First-principles data

PBEsol predicts that the band of the O-H stretch of OH bonded to Si (one mode per cell) at the reacting site before the step O-SiMe3* + SiH(NMe2)3 → O-SiH(NMe2)2* + SiMe3(NMe2) (earlier: SiMe3(NMe2) binds at O-H and loses NMe2 as HNMe2) on α-cristobalite SiO₂(101) slab bearing 4.9 single silanols (≡Si-OH) per square nanometer of surface (1.6 nm² cell) has an avg. bond length (stretching bonds) of 0.975 Å.
r²SCAN+rVV10 gives the band of the O-H stretch of hydrogen-bonded OH bonded to Si (one mode per cell) at the reacting site before the step O-H* + O-MoO2Cl* → (O)2MoO2* + HCl (earlier: MoO2Cl2 binds at O-H and loses Cl as HCl) on fully passivated Si(100)-2×1 with one OH on each dimer atom along one side of the row and one H on each along the other (1.2 nm² cell) an avg. bond length (stretching bonds) of 0.972 Å, a bond-parallel Cartesian force constant k∥ between the two bonded atoms of 43.9 eV/Å² and a H···O hydrogen bond distance of 1.87 Å.